DFT results

crystal  symmetry  system  functional  remark  total magnetic moment per atom [μB per atom]  lab value
Co3RuSi4  R3, #146  biaxially strained by -2% in the (0001) plane  r2SCAN+rVV10  -  0.15  -
CuCoNb  Imma, #74  uniaxial strain ∥ [001]: +2.4%  PBEsol  doubtful  0.03  -
LiLaVAs2  Pmmm  spins ferromagnetic  r²SCAN  -  0.48  -
Ga2InNi6Mn3  P-3m1, #164  biaxially strained by -1.2% in the (0001) plane  PBEsol  -  1.01  -
Sn2VS5Se  P3m1, #156  uniaxial strain ∥ [1-100]: -1.6%  LDA  -  0.11  -
Ru2CaSrO6  I-42m, #121  P = 8 GPa  LDA  -  0.18  -
FeF2  P42/mnm, #136  -  HSEsol  -  0.00  FeF2 (amorphous): saturation moment per atom 1.3 μB (film, approximate; saturated at high field, below 21 K, magnetization)
FeLi2Te2  P-4m2, #115  collinear AFM, moments changing sign from one (110) plane to the next  r²SCAN  -  0.00  -
NiPtCo6Fe6  P4mm, #99  +1% (100) biaxial strain, out-of-plane dimension fixed  PBE  -  2.02  -
monoclinic Cr3Se4  -  -  HSE06  -  1.43  -
AuV4O10  C2/m, #12  -  PBE+U  -  0.07  -
Pd2Co5  C2/m, #12  biaxially strained by -1.5% in the (100) plane  PBEsol  -  1.29  -